r²SCAN+rVV10 with HSE06 band edges gives a vacancy on the selenium sublattice (V_Se) in YPSe3S (space group P-1) (Wyck. 2i, x/a = 0.12, y/b = 0.53, z/c = 0.77) (remark: further charges may be stable) an ε(2+/+) − E_v of 0.11 eV, an E_c − ε(2+/+) of 2.04 eV, an ε(+/0) − E_v of 0.55 eV and an E_c − ε(+/0) of 1.60 eV.

r²SCAN+rVV10 with HSE06 band edges gives a titanium dopant on a hafnium site (Ti_Hf) in 1T-HfS2 (space group P-3m1) an emission FWHM at 300 K for hole capture in charge state -1 of 0.36 eV.

r²SCAN with HSE06 band edges predicts that P vacancy in Ca3Ga2P4 (space group C2/c) (site 8f at 0.15 0.09 0.94) (remark: further charges may be stable) has an emission FWHM at 300 K for hole capture in charge state -1 of 0.32 eV.

DFT (r2SCAN) gives the MgZn2N2(10-11) surface (space group P-3m1) (Zn termination above N, from the bulk band edges) an electron affinity (EA) of 3.15 eV.

r²SCAN+rVV10 gives the CaMnBi2(001) surface (space group P4/nmm) (half a layer of Bi termination above Ca) a local magnetic moment of the topmost Mn atoms of 4.17 μB.

r²SCAN+rVV10 with HSE06 band edges predicts that a vacancy on the chlorine sublattice (V_Cl) in LiNb6Cl19 (space group Pmma) (crystallographic site 2f, (x, y, z) = (0.25, 0.5, 0.58)) (remark: further charges may be stable) has a no-phonon line energy for hole trapping by the defect in charge state 0 of 0.95 eV, a Franck–Condon shift for hole capture at charge 0 of 0.16 eV, an average vibrational quantum for hole capture by a center of charge 0 of 33 meV, a S (Huang–Rhys, lower bound) for h⁺ capture at q = 0 of 4.7, a classical barrier ΔE_b for non-radiative hole capture in the 0 charge state of 1.01 eV and an emission peak energy for radiative hole capture in charge state 0 of 0.79 eV.

DFT (r2SCAN) gives the CoGe(101) surface (space group Pnma) (Ge termination above Ge and 2 Co) a displacement of surface germanium atoms away from the middle of the slab of -0.01 Å.

DFT (r2SCAN) predicts that the YRh4Si2(001) surface (space group Pnma) (Rh termination above Si) has a surface formation energy of 1.87 J m⁻².

DFT (r2SCAN) predicts that the (010) surface of InGaN2 (space group Pmc21) (ending in InN over Ga, from the bulk band edges) has a valence band maximum below the vacuum level of 5.29 eV.

r²SCAN with HSE06 band edges gives a lithium dopant on a magnesium site (Li_Mg) in magnesite (MgCO3) (space group R-3c) (remark: further charges may be stable) an unpaired-electron count n_unp at a net charge of 0 of 1 and an unpaired-electron count n_unp at a net charge of -1 of 0.00.

r²SCAN+rVV10 with HSE06 band edges predicts that interstitial S in KDyS2 (space group R-3m) (in the growth that favours it most) has a defect formation energy ΔH_D,q (q = +3, E_F = E_V) of 1.34 eV, a defect formation energy ΔH_D,q (q = +2, E_F = E_V) of 0.81 eV, a defect formation energy ΔH_D,q (q = +1, E_F = E_V) of 1.19 eV, a defect formation energy ΔH_D,q (q = 0, E_F = E_V) of 1.65 eV and a defect formation energy ΔH_D,q (q = -2, E_F = E_V) of 7.75 eV.

r²SCAN with HSE06 band edges gives a fluorine dopant on a sulfur site (F_S) in AgCuS (space group Pnma) (in the growth limit that most favours this defect) a formation energy with the Fermi level at midgap of 1.62 eV.

hybrid DFT (HSE06) gives Sn on Hf's site next to interstitial H in monoclinic HfO2 (space group P21/c) a total magnetic moment in charge state +1 of 0 μB, a total magnetic moment in charge state -1 of 0 μB and a total magnetic moment in charge state -3 of 0 μB.

r²SCAN+rVV10 with HSE06 band edges gives a samarium dopant on a cadmium site (Sm_Cd) in Ag2CdSiTe4 (space group I-42m) (in the growth limit that most favours this defect) a formation energy with the Fermi level at midgap of 1.61 eV.

r²SCAN with HSE06 band edges predicts that an aluminum dopant on a titanium site (Al_Ti) in TiGeO4 (space group Cmmm) (remark: further charges may be stable) has an unpaired-electron count n_unp at a net charge of 0 of 1 and an unpaired-electron count n_unp at a net charge of -1 of 0.00.

DD-RSH-CAM predicts that antisite indium on the barium sublattice (In_Ba) in Ba2In2O5 (space group Ima2) (remark: further charges may be stable) has an ε(+/-) − E_v of 3.00 eV and an E_c − ε(+/-) of 0.27 eV.

DFT (r2SCAN) gives the Ba2IrCuAl4(100) surface (space group Amm2) (half a layer of BaCu termination above Al) a direction-averaged surface stress (tensile positive) of -0.2 N/m.

r²SCAN with HSE06 band edges predicts that a native yttrium interstitial (Y_i) in Y3O4Br (space group Cmcm) has an emission FWHM at 300 K for hole capture in charge state +2 of 0.61 eV.

r²SCAN with HSE06 band edges predicts that a vacancy on the aluminum sublattice (V_Al) in Al2O3 (space group Pna21) (4a site at (0.18, 0.35, 0.2)) has an ε(2+/+) − E_v of 1.09 eV, an E_c − ε(2+/+) of 5.91 eV, an ε(2-/3-) − E_v of 2.74 eV and an E_c − ε(2-/3-) of 4.26 eV.

DFT (r2SCAN) gives the (100) surface of CaAlSiO4F (space group C2/c) (ending in O over O and CaAlSiF) an E_SS − E_V (filled surface states) of 0.56 eV, an onset of empty surface states below the bulk CB edge of 0.48 eV and a direction-averaged surface stress (tensile positive) of 2.3 N/m.

r²SCAN+rVV10 with HSE06 band edges gives Sn on Sb's site in Sb4Se3S3 (space group Pmc21) (site 2b at 0.5 0.42 0.94) (remark: further charges may be stable) a ZPL energy for electron capture by the 0 charge state of 1.02 eV, a relaxation energy E_rel (electron capture, initial charge 0) of 0.29 eV, an average vibrational quantum for electron capture by a centre of charge 0 of 26 meV, a lower bound on the Huang–Rhys factor S for electron capture in charge state 0 of 11.0, a classical ΔE_b for nonradiative electron capture at charge 0 of 0.47 eV and a PL peak position for radiative electron capture by the 0 charge state of 0.74 eV.

DFT (r2SCAN) predicts that the (010) surface of Sc6RuZn5 (space group Cmmm) (ending in Sc2Zn2 over Sc2RuZn) has a WF of 3.88 eV.

hybrid DFT (HSE06) predicts that the SrScSi4N7(10-10) surface (space group P63mc) (N termination above SrSi (out of SrScSi), 2 N, Sc (out of SrScSi), 2 Si, 2 N and Si2N3, from the bulk band edges) has an electron affinity (EA) of 0.53 eV.

r²SCAN+U predicts that the MgZnMnF6(10-10) surface (space group P-31c) (half a layer of Mn2F4 termination above MgZnF4, from the bulk band edges) has a valence band maximum below the vacuum level of 6.37 eV.